1. orthorhombic RbMnFeF6 (rubidium manganese iron fluoride) (Pmmm): r²SCAN linear response, Monte Carlo Néel temperature by linear response 401 K
2. orthorhombic NaAgMnTe2 (sodium silver manganese telluride) (Fdd2), transition: Néel: r²SCAN linear response, Monte Carlo Néel temperature by linear response 165 K